First-principles data

DFT (r2SCAN) run on Ag2 Ca1 S4 Sn1 [No. 121], (100)-oriented surface, 15.3 Å film finished: ionization potential (IP) = 5.86 eV
DFT-LDA run on Nb2IrSi2 [P4/mbm] finished: computed band-gap energy = 0.00 eV
SevenNet-0 (machine-learned potential) run on Na1 O6 Rb1 Ta2 [No. 123], neutral interstitial hydrogen atom (Hᵢ), 30-atom cell, from the pure elements finished: defect formation enthalpy ΔHf = 0.63 eV
r2SCAN+D3(BJ)+SOC run on Ga1 Rh1 Zr4 [No. 97], (100)-oriented surface, 13.3 Å film finished: near-Fermi-level density of states (DOS, window half-width ≈ 0.2 eV) = 0.929 states/eV per atom
DFT (r2SCAN) run on B12 Pu1 [No. 225] (remark: doubtful: it includes the strain energy of another functional's geometry) finished: E_f = -0.29 eV/atom
BLYP run on Hf1 Mo1 N2 [No. 62], (100)-oriented surface, 8.1 Å film (remark: doubtful: the cell's symmetry or starting geometry may have kept it from a lower structure) finished: workfunction = 3.74 eV
DFT (PBEsol) run on Ag1 Na1 Se4 Y2 [No. 10], neutral silver antisite on the yttrium site (AgY) (site 1 of 2), 32-atom cell, from the pure elements finished: defect formation enthalpy ΔHf = 5.39 eV
DFT (PBEsol) run on Au1 C1 Ir1 Sr2 [No. 123], boron on the carbon site (BC), 1 in 6 finished: substitutional energy = 0.78 eV
DFT (PBEsol) run on Ge1 Mn4 S8 [No. 216], (001)-oriented surface, 13.9 Å film finished: near-Fermi-level density of states (DOS, window half-width ≈ 0.2 eV) = 0.415 states/eV per atom, degree of spin polarisation around EF = 53.20 %, largest local spin magnetic moment μ_spin = 1.396 μ_B
DFT (PBEsol) run on Ni7 Zn3 [No. 12], (010)-oriented surface, 7.2 Å film finished: surface energy γ = 2.21 J m⁻²
vdW-DF2 run on As2 B5 P1 Sb2 [No. 44], (010)-oriented surface, 6.9 Å film finished: conduction band minimum below the vacuum level = 4.63 eV
HISS run on La1 O6 Pb1 Sb1 [No. 149], (112̄0)-oriented surface, 10.9 Å film finished: conduction band minimum below the vacuum level = 4.49 eV